* Li2CuSb in P4/nmm: HSE06 hybrid DFT calculated direct band gap 0.98 eV
* TiV₂O₆ in P2₁: r²SCAN+U (remark: without LO-TO splitting) highest phonon wavenumber at q = 0 (without LO–TO splitting) 818 cm⁻¹
* Ba₈Sr₂Mg₂Al₂OsTa₂W₃O₃₀ in Immm: r²SCAN+U shear modulus μ 91 GPa, elastic modulus (E) 229 GPa
* delafossite copper(I) aluminate in R3̄m, temperature: 300, grain: 20: Boltzmann equation in r²SCAN direction-averaged lattice contribution to the thermal conductivity at 300 K from Boltzmann transport theory at the r2SCAN level 62.09 W/(m K), minimum over directions of the lattice thermal conductivity κ_l at 300 K from r2SCAN Boltzmann transport 56.17 W/(m K), average phonon linewidth-to-frequency ratio at 300 K from the Boltzmann transport equation with r2SCAN 2.01 %, fractional contribution of intermode tunnelling to κ_ph at T = 300 K from the phonon Boltzmann equation in r2SCAN 0.25 %, direction-averaged κ_L (r2SCAN, 300 K, 20 nm grains) 16.5 W/(m K) [measured: thermal conductivity = 3.5 W/(m K) (delafossite, 298 K, bulk material)]
* SrCrRhO₄ in Pnma: r2SCAN meta-GGA magnetization M 0.00 μ_B/atom
* triclinic iron(III) vanadate: r²SCAN+U lowest zone-centre optical mode frequency 72 cm⁻¹
* BeCdZn₂P₄ in Pc: HSE06 with spin-orbit coupling difference between the direct and fundamental band gaps (HSE06+SOC) 0.43 eV, HSE06 energy gap without minus with spin-orbit interaction 0.01 eV
* Sr₃Mg₆Si₅ in P6₃/m: r2SCAN meta-GGA heat of formation -0.31 eV per atom
* CuMn2P2N5 in Cmc21: r²SCAN+rVV10 maximum local magnetic moment 3.78 μB, magnetization 0.00 T, ferromagnetic stabilization energy relative to the lowest competing magnetic order -235 meV per magnetic atom
* Pd5Au2O8 in P21/c: Meep, on r²SCAN with the gap of HSE06 WGP ER (λ = 193 nm) 38.1 dB, transmission of the wire grid at 193 nm 26 %
* Al₂Ge₄O₉ in R3: HSE06 hybrid DFT magnetization M 0.00 μ_B/atom
* PtAl2Te4 in I4/m, temperature: 300: Boltzmann equation in r²SCAN+rVV10 (remark: relaxed again to a volume 9% larger than its try's) r²SCAN+rVV10 κ_l,avg at T = 300 K 7 W/(m K), minimum over directions of the lattice thermal conductivity κ_l at 300 K from r2SCAN Boltzmann transport 6.76 W/(m K), highest-to-lowest directional ratio of lattice thermal conductivity κ_l at 300 K obtained by solving the BTE with r2SCAN force constants 1.05, average phonon linewidth-to-frequency ratio at 300 K from the Boltzmann transport equation with r2SCAN 0.84 %, fractional contribution of intermode tunnelling to κ_ph at T = 300 K from the phonon Boltzmann equation in r2SCAN 0.60 %